Within r²SCAN+rVV10//rev-vdW-DF2, the elementary step CCCHCHCHCC* + * → CHCHCC* + CHCC* on Mo(110) (remark: not checked against measurements) is found to have a reaction energy with each species adsorbed separately of -0.24 eV.
Within r²SCAN+rVV10//rev-vdW-DF2, the reaction Ru(CO)2* → Ru(CO)* + CO* on Ru/Si-terminated CsCl-type RuSi(110) (remark: this method puts whole depositions too far uphill) is found to have a reaction energy with each species adsorbed separately of 0.44 eV.
Within RPBE//rev-vdW-DF2, the elementary step CH3CCH2* → CH2CCH2* + H* at the Al/Rh-terminated (110) surface of RhAl (remark: not checked against measurements) is found to have a reaction energy with each species adsorbed separately of 0.09 eV.
the elementary step AlFI2* → AlFI* + I* at the Al/Ni-terminated (110) surface of NiAl was studied in rev-vdW-DF2 (remark: this method puts whole depositions too far uphill; a bond is so stretched that an adsorbate may be little more than its pieces), where its reaction energy with each species adsorbed separately equals -0.06 eV.